First-principles data

When bis(ethylbenzene)molybdenum adsorbed on TiN(111) with a full monolayer of O at the next-layer N lattice sites and 1/3 ML H bonded to O (in-plane cell area 1.62 nm²) is calculated with r2SCAN+rVV10 (remark: not checked against measurements), the adsorption energy for molecular (undissociated) adsorption, negative if favorable is -1.35 eV.

When MoO2Cl2 adsorbed on a full inhibitor layer of phenol (bound by phenol + OH* → C6H5O* + H2O; 4.1 per nm²) on OH-terminated amorphous SiO2 (4.1 OH nm⁻²) (in-plane cell area 1.45 nm²) is calculated with optB88-vdW//r2SCAN+rVV10 (remark: not checked against measurements; one patch of a glass that a learned potential made; the slab has a lower form), the adsorption energy for molecular (undissociated) adsorption, negative if favorable is -0.61 eV.

When tricarbonyl(2,3-dimethylbutadiene)ruthenium adsorbed on F-terminated amorphous HfO2 (6.7 F nm⁻²) (in-plane cell area 1.19 nm²) is calculated with r2SCAN+rVV10 (remark: not checked against measurements; one patch of a glass that a learned potential made; the slab has a lower form), the adsorption energy for molecular (undissociated) adsorption, negative if favorable is -1.22 eV.

When MoO2Cl2 adsorbed on a full inhibitor layer of (dimethylamino)dimethyl(3,3,3-trifluoropropyl)silane (bound by SiMe2(C2H4CF3)(NMe2) + H* → SiC5H10F3* + C2H7N; 1.8 per nm²) on amorphous Al2O3 with 7.2 OH per nm² (1.11 nm² cell) is calculated with r2SCAN+rVV10 (remark: not checked against measurements; one patch of a glass that a learned potential made; the slab has a lower form), the adsorption energy for molecular (undissociated) adsorption, negative if favorable is -0.45 eV.

When H2O adsorbed on a full inhibitor layer of butanoic acid (bound by nPrCOOH → C4H7O2* + ½ H2; 6.3 per nm²) on Ru(0001) (clean surface) (in-plane cell area 1.57 nm²) is calculated with r2SCAN+rVV10 (remark: this method missed its lab check on layers' densities and losses; includes a rearrangement of the surface), the adsorption energy for molecular (undissociated) adsorption, negative if favorable is -0.93 eV.

When SiH2I2 adsorbed on a full inhibitor layer of butanethiol (bound by BuSH → C4H9S* + ½ H2; 6.1 per nm²), less one molecule per cell, on W(110) (clean surface) (in-plane cell area 1.48 nm²) is calculated with rev-vdW-DF2//r2SCAN+rVV10 (remark: not checked against measurements; the reference layer relaxed to a lower form), the adsorption energy for molecular (undissociated) adsorption, negative if favorable is -0.38 eV.